* NbV2O7 (space group Pa-3): DFT (r2SCAN) density 3.05 g/cm3, signed distance to the hull of all other phases (positive above) 34 meV per atom, E_coh 6.23 eV/atom, total density of states (TDOS) at E_F 0.36 per eV per atom
* PdTe7O15 (space group P1): HSE06+D3 density 6.27 g/cm3, signed distance to the hull of all other phases (positive above) 51 meV per atom
* TiHS (space group P-6m2): r2SCAN with the coupling to phonons r2SCAN Sommerfeld coefficient 8.16 mJ/(mol K²)
* Ni4GeSi3 (space group Pm): DFT (r2SCAN) magnetic moment 0.0 μ_B/atom
* Sr3Y2Sb4 (space group R3): DFT (r2SCAN) enthalpy of formation -1.2 eV/atom
* Sr2TiReO6 (space group Fm-3m): r2SCAN+U density 6.84 g/cm3, signed distance to the hull of all other phases (positive above) 24 meV per atom
* NiPd5P(111) surface (space group P4/mmm): DFT (r2SCAN) surface energy per unit area 1.5 J/m^2
* TiMnAs (space group Pnma), double counting: fixed, bands: pbesol, kelvin: 600: PBEsol+DMFT at 600 K with a fixed double counting, paramagnetic DMFT-calculated electronic gap of the paramagnet 0.0 eV, maximum persistent local magnetic moment along one axis in the paramagnetic state (DMFT) 2.10 μB, largest DMFT instantaneous local moment m_inst along the spin quantisation axis 2.73 μB
* FeInWO6 (space group P312): r2SCAN+U rigidity modulus 79 GPa, elastic modulus (E) 205 GPa
* Tl2Sb4S (space group R-3m): r2SCAN+rVV10 enthalpy of formation -0.2 eV/atom
* Cu2Se3 (space group R-3m): r2SCAN+rVV10 enthalpy of formation -0.1 eV/atom
* LiBaCuGeSe4 (space group I-4): r2SCAN+rVV10 magnetic moment 0.0 μ_B/atom
* Sc2RhSb (space group Cmcm): DFT (r2SCAN) density 6.13 g/cm3, E_coh 4.85 eV/atom, total density of states (TDOS) at E_F 0.463 per eV per atom
* Zn2GeS4 (space group I-4): hybrid DFT (HSE06) calculated minimum direct energy gap 3.11 eV
* Ni2Bi3 (space group R-3c): DFT (r2SCAN) magnetic moment 0.0 μ_B/atom
* Hg2TeSe (space group P2/m): r2SCAN+rVV10 volume 30 Å3/atom